Simulation summary

AlN, Zr_Al–H_i pair, lowest-energy configuration for each charge state
functional: r2SCAN meta-GGA
remark: the pair may not be bound; not checked against measurements
transition level above valence band (+2/0): 1.81 eV
pressure coefficient of the transition level's height above the valence band (+2/0): 1 meV/GPa
pressure coefficient of the transition level's depth below the conduction band (+2/0): 41 meV/GPa

amorphous Al2SiO5, reaction Si-O + H2O → Si-OH + H-O of one molecule with one Si-O bond, mean over 3 typical bonds
functional: PBE0-D3(BJ) on r2SCAN+rVV10 geometries
remark: barely checked against measurements; a learned potential made the glass; probably about 0.2 eV too low, to judge by coupled cluster on molecules; the search is unsure in glasses with a metal; at some sites the attacked bond doesn't fully break; at some sites a higher saddle may lie on the way
transition-state energy (relative to the free gas and the empty glass): 1.43 eV

alpha-Al2O3, point defect Cr_i
functional: HSE06 hybrid DFT
remark: a lower state may be missing; the guest may have taken a host atom's site; a further charge may be stable; the carriers may be the host's own; a charge may not be stable; this method missed its lab check
highest stable charge: 4 e

first transition state in the aqueous cleavage of the Si-N bond of Si(NH2)3-NHSi(NH2)3 (a cluster model of silicon nitride) by F⁻, 3 further explicit waters, etchant at 1 mol/L, associative path; at this point: Si-F forms
functional: B3LYP-D4/C-PCM
Si-N distance (bond to the leaving group): 1.738 Å
magnitude of the imaginary frequency: 149 cm-1
Si-F distance (forming bond): 2.267 Å
angle between the forming bond and the bond to the leaving group: 81 degrees

the aqueous equilibrium [Ga(H2O)6]³⁺ + H3SiO4⁻ ⇌ [Ga(H3SiO4)(H2O)5]²⁺ + H2O, ligand, in any protonation state: silicate
functional: PBE0-D3(BJ)/SMD//B3LYP-D4 with no outer waters
remark: the same calculation in ωB97M-V/SMD missed its lab check; the method's mean absolute error on like measurements is 8.8 log units
log10 of the binding constant at 25 °C: 20.4

decomposition of adsorbed Al(N(CH3)2)(CH3) to adsorbed Al(CH3) and N(CH3)2 fragments on the Al-terminated (110) surface of γ-TiAl
functional: harmonic transition-state theory on optB88-vdW//rev-vdW-DF2
remark: the same calculation in rev-vdW-DF2 missed its lab check on barriers
log10 of the forward rate constant in s⁻¹ (200 °C): 5.8
log10 of the forward rate constant in s⁻¹ (300 °C): 7.1
log10 of the forward rate constant in s⁻¹ (400 °C): 8.0
log10 of the backward rate constant in s⁻¹ (300 °C, per site at unit coverages): 8.5

amorphous indium-zinc oxide (1:3 In:Zn), O atom (neighbours Zn at 1.94 Å (which has 4 O), Zn at 2.05 Å (4 O), Zn at 2.07 Å (4 O), In at 2.30 Å (5 O); 2.68 Å from the defect) at an O vacancy (charge +1; the missing O was bonded to 2 In and 2 Zn; nearest metals Zn at 1.8 Å, Zn at 2.3 Å, In at 2.4 Å, In at 2.6 Å and Zn at 2.8 Å)
functional: r2SCAN meta-GGA
remark: a learned potential made the glass; it may ionize in a larger cell; this form is never the stable one in HSE06
net s spin on the atom (in its PAW sphere): 0.008 electrons
net p spin on the atom (in its PAW sphere): 0.028 electrons

Rh (Fm-3m, cubic), point defect Cr_Rh
functional: PBEsol + defect scattering theory
remark: it's magnetic in only some functionals
residual resistivity in the dilute limit: 1.48 μΩ cm per at.%